Calculated properties

GGA-PBEsol gives CdZnSe₂ (space group Pmc2₁) a formation energy from the elements of -0.60 eV/atom.
PBE+D3(BJ) gives a sheet of ZrSnS4 (space group C2/m) (2 layers) an EA of 6.25 eV.
r²SCAN gives VWGe₂Si₂ (space group Amm2) a lattice parameter a of 4.571 angstrom, a cell length b of 4.575 angstrom and a c lattice constant of 7.977 angstrom.
r²SCAN gives the (101̄0) face of Hf₂CO (space group R3̄m) (4.7 Å thick) (remark: doubtful: it includes the strain energy of another functional's geometry) a specific surface energy of 2.36 J m⁻².
GGA-PBEsol predicts that the (112̄0) face of Al₂PSb (space group P3m1) (10.2 Å thick) has an EA of 4.07 eV.
optB88-vdW gives a sheet of Hf2ZrS6 (space group C2/m) (2 layers) an orientationally averaged effective hole mass (harmonic average) of 0.268 m0.
PBE+D3(BJ) gives a freestanding sheet of BiSbSeTe₂ (space group C2/m) (number of layers: 2) a cleavage energy of 0.46 J m⁻².
vdW-DF-cx predicts that W₂GeSi₃ (space group Cm) has a density of states N(E) averaged over approximately EF ± 0.4 eV of 0.152 states/eV per atom.
PBEsol+D3(BJ) predicts that a H substitutional on O (H_O) in Ge₂N₂O (space group Cmc2₁) (16.7% H substitution) has a calculated largest Eg near the Fermi energy of 1.551 eV and a calculated energy gap between occupied and unoccupied states of 0.000 eV.
GGA-PBE predicts that the (112̄0) face of InGaSb₂ (space group P3m1) (4.5 Å thick) has an E_vac − E_VBM of 5.04 eV.
GGA-PBE gives the (110) face of fluorite CdF₂ (9.7 Å thick) an EA of 4.64 eV. As measured, CdF2 (fluorite, Fm-3m) has an electron affinity of 4 eV (single crystal, photoemission yield).
GGA-PBE predicts that the (010) surface of Sn2GeSeTe2 (space group P21/m) (6.5 Å film) has an EA of 4.04 eV.
DFT-LDA predicts that Na4Ta3NbO12 (space group Im-3m) has a cell volume per atom of 12.0 Å³ per atom.
r2SCAN+SOC predicts that the (112̄0) face of ThPb (space group R3̄m) (7.0 Å thick) (remark: doubtful: it includes the strain energy of another functional's geometry) has a specific surface energy of 0.96 J m⁻².
DFT-LDA gives the (010) surface of ScInS3 (space group Cm) (3.8 Å film) an EA of 4.56 eV.
r2SCAN+SOC gives W₂B (space group I4/mcm) a density of states N(E) averaged over approximately EF ± 0.4 eV of 0.489 states/eV per atom.